## ScInAl$_2$N$_4$ (P2/m), pressure: 4 GPa
DD-r2SCANH results
theoretical direct band gap: 3.311 eV

## Ca$_2$SbI (R$\bar{3}$m)
HSE06 results
theoretical direct band gap: 2.190 eV
m$_h$* (harmonic average over directions): 0.488 m_e